With r2SCAN meta-GGA, we obtain for tetragonal Pt5Pd2Cr [I4/mmm] a largest spin moment within a sphere of 3.05 μB.

Calculations on monoclinic NiTlRbBr4 [P21/m] with r2SCAN+U+rVV10 yield a largest spin moment within a sphere of 1.64 μB.

Calculations on orthorhombic Co3Y2 [Immm] with r2SCAN meta-GGA yield a largest spin moment within a sphere of 1.77 μB.

With r2SCAN+U, we obtain for FeSiF6 [P-1] a largest spin moment within a sphere of 3.51 μB.

Calculations on monoclinic VCr4TlS8 [Cm] with r2SCAN meta-GGA yield a largest spin moment within a sphere of 2.74 μB.

Calculations on Y3ZrZn4 [P4/mmm] with r2SCAN meta-GGA yield a largest spin moment within a sphere of 0.21 μB.

Calculations on tetragonal Pt9Mn2Sb [P4/mmm] with r2SCAN meta-GGA yield a largest spin moment within a sphere of 4.13 μB.

Calculations on cubic GaFeMn2 [Fm-3m] with r2SCAN meta-GGA yield a largest spin moment within a sphere of 3.39 μB.